{"compound": "Heusler Cu2TiIn", "space_group": "Fm-3m", "method": "PBEsol + Boltzmann transport with electron-phonon scattering", "remark": "the same calculation in r2SCAN missed its lab check on Hall coefficients for a constant mean free path", "ordinary weak-field Hall coefficient at 295 K (negative if electron-like) [×10⁻¹⁰ m³/C]": -2.31, "phonon-limited Hall mobility at 295 K [cm²/(V s)]": 12}
{"compound": "LuRh2 Laves phase", "system": "r2SCAN-relaxed structure", "method": "r²SCAN + spin-orbit coupling + Boltzmann transport with a constant mean free path", "remark": "the same calculation in r2SCAN missed its lab check", "ordinary weak-field Hall coefficient at 295 K (negative if electron-like) [×10⁻¹⁰ m³/C]": 1.30}